DFT results

Task: estimate the PBE+D3(BJ) result for tetragonal Sn3CuO4 in P4mm, #99.
Answer: cell volume per atom 17.0 Å3/atom

Q: What does DFT (LDA) give for tetragonal W2CrAlN2 in P4mm, #99?
A: The near-Fermi-level density of states (DOS, window half-width ≈ 0.2 eV) is 0.600 states/eV per atom.

Task: estimate the DFT-PBE result for rhombohedral Ba2OTe in R-3m, #166 (+1.5% biaxial strain in the (11-20) plane) (remark: without LO-TO splitting).
Answer: ω_max(Γ) 213 cm-1

Task: estimate the PBE+D3(BJ) result for hexagonal NbReS4 in P-6m2, #187.
Answer: K_0 43 GPa

Q: What does DFT-PBE give for cubic TaAg3 in Pm-3m, #221?
A: The theoretical density is 11.59 g/cm3, the nearest-neighbor distance averaged over all atoms is 2.945 angstrom, the a-axis lattice constant is 4.165 angstrom and the avg. NN distance at the Ag site (12 neighbors) is 2.945 angstrom.

Q: What does DFT-PBE give for Ta2MoSi6 in C222?
A: The near-Fermi-level density of states (DOS, window half-width ≈ 0.2 eV) is 0.315 states/eV per atom.

Task: estimate the TPSS result for monoclinic SnGe2O6 in C2, #5 (+2.4% biaxial strain in the (001) plane).
Answer: cell volume per atom 16.3 Å3/atom

Task: estimate the rev-vdW-DF2 result for trigonal WSn3Se8 in P-3m1, #164.
Answer: formation enthalpy -0.22 eV atom⁻¹

Q: What does DFT-HSE06 give for a sheet of HfSnS2Se2 (-3% uniaxial strain in its plane, at right angles to a shortest lattice vector)?
A: The calculated minimum direct energy gap is 1.017 eV.

Q: What does MACE-MPA-0+D3(BJ) (machine-learned potential) give for fluorite-type SrCl2 in Fm-3m (+0.75% shear strain between [110] and [001])?
A: The E_strained − E_unstrained is 0.050 meV atom⁻¹ and the tangential stress is 0.075 GPa.

Task: estimate the DFT-PBEsol result for Sb2PCl in P3m1 (at 6 GPa).
Answer: near-Fermi-level density of states (DOS, window half-width ≈ 0.4 eV) 0.318 states/eV per atom

Q: What does DFT-r2SCAN give for tetragonal TiMoN in I-4m2, #119?
A: The cell volume per atom is 11.9 Å3/atom.